DFT results

Task: estimate the r2SCAN ΔSCF result for a Ta atom (bonded to 5 N at 2.18 to 2.72 Å and 1 Ta at 2.98 Å; 2.4 Å into the electrode from the electrode's outer plane) in a stack of amorphous Al2O3 between TaN(001) electrodes (remark: atoms' shifts narrowly missed their lab check; one small model of the interface; the stack has a lower, rebuilt form).
Answer: EB^F(Ta 4f, solid) − EB^V(Ta 4f, TaF5 gas) -12.48 eV and Ta 4f chemical shift from the mean binding energy in the electrode interior -0.71 eV